Simulation summary

| crystal | symmetry | system | functional | remark | result |
|---|---|---|---|---|---|
| monoclinic HfO2 | P21/c, #14 | W_Hf-H_i complex, charge +1, spin 1, about C1 symmetry, nucleus: Hf with 7 O at 2.03 to 2.27 Å, 3.45 Å from the atom with the most spin | PBEsol on HSE06 geometries | hardly checked against measurements for such a metal; the isotropic part lacks core polarization | Hf-177 isotropic HFCC 7.12 MHz; dipolar ¹⁷⁷Hf hyperfine coupling constant T (A∥ = a_iso + 2T) 0.27 MHz |
| free-standing 1H-MoSe2 monolayer with one top-face Se monovacancy and a single He atom on the sheet | - | - | transition-state theory on HSE06-D3(BJ) on r2SCAN+rVV10 geometries | not checked against measurements; rough, by a factor of ten or more; no tunnelling | base-10 logarithm of the membrane-crossing rate per opening in s⁻¹ from the gas phase at 1 bar and 25 °C -70.6; base-10 logarithm of the membrane-crossing rate per opening in s⁻¹ from the gas phase at 1 bar and 400 °C -27.6 |
| hydrogenated amorphous carbon (a-C:H) with 36% H (modelled as C96H54) | - | reaction C=C + HBr → C(Br)-CH of one molecule with one C=C bond, at one 1.34 Å bond picked for a low transition state, with the attacked C bonded to 3 C, and the double bond's other C to 1 H and 2 C at angles of 119° and 126° to the bond, in the product | r2SCAN+rVV10 | the glass is a bond-switching model | Bader charge on the attacked C atom 0.03 e; Bader atomic charge of the other C in the double bond 0.03 e; Bader effective charge of the Br atom originating from the molecule -0.23 e; Bader charge on the transferred H atom 0.02 e |
| non-crystalline In–Ga–Zn oxide with [In]:[Ga]:[Zn] = 5:1:3 | - | Zn atom (bonded to 4 O; 3.35 Å from the defect) at interstitial H (charge -1; as H on metal; nearest metals In at 1.8 Å, In at 1.9 Å, Zn at 2.8 Å, Ga at 2.9 Å and Zn at 3.2 Å) | r2SCAN | such values missed their lab check; a learned potential made the glass; usually not the lowest form at this charge | zinc-67 quadrupolar coupling C_Q -28.9 MHz; electric field gradient asymmetry parameter 0.84 |
| MoSi2 | I4/mmm, #139 | migration of the Be interstitial | optB86b-vdW on r2SCAN geometries | not checked against measurements | in-plane migration barrier, (001) plane 2.84 eV; E_m (3D) 2.88 eV |
| AlN(10-10), with one OH on each top Al and one H on each top N | - | band of the bend of OH bonded to Al (the lower in wavenumber of 2 such; one mode per cell) at the reacting site after the step O-H* + MoO2Cl2 → O-MoO2Cl* + HCl, 0.9 nm² cell | rev-vdW-DF2 | not checked against measurements; the product may have lower forms | IR band intensity per simulation cell (electric field along the surface normal) 11 km/mol |
| first transition state in the aqueous cleavage of the Si-C bond of Si(OH)F2-CH3 (a cluster model of a low-k organosilicate) by HF with H3O⁺ | - | 3 further explicit waters, etchant at 1 mol/L, its parts already together, associative path; at this point: Si-F forms and H transfer | ωB97M-V/SMD//B3LYP-D4 | - | Wiberg index of the scissile Si–C bond to the leaving group 0.82; intrinsic atomic orbital partial charge on the central silicon atom 1.93 e; IAO charge on the leaving C -0.94 e; WBI of the forming Si–F bond 0.20 |
| HCOOH* → HCOO* + H* on acac-precovered Rh(111) (1.3 acac/nm²) | - | 1.57 nm² cell, acac: acetylacetonate | harmonic transition-state theory on optB88-vdW//rev-vdW-DF2 | the same calculation in rev-vdW-DF2 missed its lab check on clean surfaces' barriers | log10 of the forward rate constant in s⁻¹ at 200 °C 10.3; log10 of the forward rate constant in s⁻¹ at 300 °C 10.8; log10 of the forward rate constant in s⁻¹ at 400 °C 11.2; lg(k_rev/s⁻¹) at 300 °C, site-normalised, unit coverages 5.3 |
| polar orthorhombic Hf0.5Zr0.5O2 whose cation sites are 3.12% Al and 3.12% Gd, with 1.56% of the O sites vacant to compensate | - | stress-free, Hf15Zr15AlGdO63 SQS supercell, one configuration | HSE06 on r2SCAN+rVV10 geometries | not checked against measurements; 4f levels left out | calculated bandgap energy (counting any defect levels) 5.29 eV |
| anatase TiO2/GeO2 (100) superlattice | - | alternating 2 and 1 cation planes, zero stress | PBEsol | not checked against measurements | energy relative to 0.667 anatase TiO2 + 0.333 rutile GeO2 93.6 meV per formula unit |
| gas-phase abstraction Ti(CH3)2Cp2 + Cl → Ti(CH2)(CH3)Cp2 + HCl | - | - | r2SCAN-D4//ωB97X-D3(BJ) | the same calculation in ωB97M-V missed its lab check on transition metals' reaction enthalpies | ΔH_rxn at 298 K -43.0 kJ mol⁻¹ |
| gas-phase dissociation ScCl2(OtBu) → ScCl2 + OtBu | - | - | r2SCAN-D4//ωB97X-D3(BJ) | not checked against measurements | dissociation energy at 0 K 5.12 eV |